compound, space group, experiment, method, result
wolframite indium orthoniobate, -, -, r2SCAN, ρ_calc 6.22 g/cm³; energy relative to the most stable decomposition products -54 meV atom⁻¹; crystal binding energy relative to isolated atoms 5.88 eV atom⁻¹
α-sodium aluminum dioxide, -, "density = 3.61 g/cm³ (α-NaFeO2 type, high-pressure form, synthesised at 110 kbar and 900 C)", r2SCAN, ρ_calc 3.63 g/cm³; energy relative to the most stable decomposition products 28 meV atom⁻¹; crystal binding energy relative to isolated atoms 5.37 eV atom⁻¹
W3LiO9, P-3m1, -, r2SCAN, ρ_calc 7.01 g/cm³; energy relative to the most stable decomposition products 39 meV atom⁻¹; crystal binding energy relative to isolated atoms 6.23 eV atom⁻¹; N(EF) 0.13 per eV per atom
ICl, P63/m, ICl (P21/c): density = 3.85 g/cm³ (298 K), r²SCAN+D4, ρ_calc 3.39 g/cm³; energy relative to the most stable decomposition products 65 meV atom⁻¹
ScNbB2, Amm2, -, r2SCAN, ρ_calc 5.40 g/cm³; energy relative to the most stable decomposition products 114 meV atom⁻¹; crystal binding energy relative to isolated atoms 6.37 eV atom⁻¹; N(EF) 0.50 per eV per atom
Heusler Zn2AuAg, -, -, r2SCAN, ρ_calc 11.64 g/cm³; energy relative to the most stable decomposition products -5 meV atom⁻¹; crystal binding energy relative to isolated atoms 2.45 eV atom⁻¹; N(EF) 0.23 per eV per atom
pyrite cobalt disulphide, -, "density = 4.82 g/cm³ (cattierite, 298 K, X-ray cell volume)", r2SCAN, ρ_calc 4.84 g/cm³; energy relative to the most stable decomposition products -29 meV atom⁻¹; crystal binding energy relative to isolated atoms 4.01 eV atom⁻¹; N(EF) 0.32 per eV per atom
Pb2OF2, Ibam, "Pb2OF2 (P42/nmc): density = 8.16 g/cm³ (single crystal, measured density)", r²SCAN+rVV10, ρ_calc 8.45 g/cm³; energy relative to the most stable decomposition products 57 meV atom⁻¹; crystal binding energy relative to isolated atoms 4.17 eV atom⁻¹